Calculated properties

We ran r2SCAN on NaPSe3(010) surface in C2/m, #12 (11.5 Å film) and found that its ionization potential is 4.67 eV.
When Sr2HfPbO6(010) surface in P2_1/c, #14 (8.8 Å film) is calculated with TASK, the ionization potential is 6.11 eV.
When a two-dimensional crystal of ordered InSe0.5S0.5 in P6_3mc, #186 (4 layers) is calculated with rVV10, the ionization potential is 5.66 eV.
We ran LDA on InAl2P2Sb(100) surface in I-4m2, #119 (8.2 Å film) and found that its ionization potential is 5.01 eV.